Computed values

SrB6 (Pm-3m) by MACE-MPA-0 (machine-learned potential) → modulus of rigidity (Hill average) 90.87 GPa, Young's modulus (Voigt–Reuss–Hill average) 229.2 GPa, stiffness matrix element C11 364.3 GPa, stiffness matrix element C12 57.72 GPa, stiffness matrix element C44 63.13 GPa